DFT results

1. O interstitial in amorphous InGaZnO₄, site with a peroxide configuration at q = 0, one O bonded to two Ga (1.95, 2.16 Å), the other to Zn (1.99 Å) and Ga (2.03 Å): DFT (r2SCAN) (remark: a learned potential made the glass; not checked against measurements, and a related check on crystals missed; one site in one model; includes a lasting rearrangement of the glass) E(0/2-) - E_VBM 1.12 eV